Calculated properties

| Formula | Symmetry | Case | Functional | Strain component in the direction normal to (0001) [%] |
|---|---|---|---|---|
| MoRu4Co | R3, rhombohedral | -0.8% (0001) biaxial strain | r2SCAN | 0.572 |
| Ca3S2Te | P-3m1 | -1.5% biaxial strain in the (0001) plane | r2SCAN | 1.072 |
| Ir4P4Te3S | R3, rhombohedral | +3% (0001) biaxial strain | HSE06 | -2.118 |
| GaPbIO6 | P312, trigonal | +0.5% (0001) biaxial strain | r2SCAN | -0.507 |